First-principles data

formula & space group & case & method & band gap of the bands used, in HSE06 with spin-orbit coupling [eV] \\
\hline
CsInTe2 & I-42d & temperature: 300, bands: hse06, carriers: electrons, doping: 19 & r2SCAN's bands fitted to HSE06's (with spin-orbit coupling) & 1.69 \\